[WC] MgPbSe4Sn2 (space group Cmmm): E_f = -0.7 eV atom⁻¹
[AM05] NbAu (space group P4/mmm): E_f = -0.2 eV atom⁻¹
[DFT-PBEsol] Pt2Ag3 (space group I4/mmm): E_f = 0.0 eV atom⁻¹
[DFT-r2SCAN] AuBSe2 (space group I-42d): E_f = 0.0 eV atom⁻¹
[DFT-r2SCAN] ordered MgS0.25Se0.5Te0.25 (space group C2): E_f = -1.4 eV atom⁻¹
[DFT-PBEsol] Al4As6BiGa4Sb (space group Pm): E_f = -0.2 eV atom⁻¹
[DFT-r2SCAN] C2PbSeTi4 (space group P-6m2): E_f = -1.0 eV atom⁻¹
[WC] ordered CuLuSe1.75S0.25 (space group Imm2) (remark: doubtful: it includes the strain energy of another functional's geometry): E_f = -1.0 eV atom⁻¹